Computed values

[r2SCAN+U] MnSeO₃·H₂O in Ama2, orthorhombic: ΔH_f = -1.32 eV per atom
[r2SCAN] CaCeF6 in Pmma, no spin: ΔH_f = -4.08 eV per atom